| Crystal | Symmetry | Method | Remark | Energy of mixing from In2GaP3 and In2GaSb3 in the P-4m2 structure [meV/atom] |
|---|---|---|---|---|
| In8Ga4Sb5P7 | C2 | PBEsol | - | 44.87 |
| In4Ga2SbP5 | #5 | HSE06 | doubtful: it includes the strain energy of another functional's geometry | 31.93 |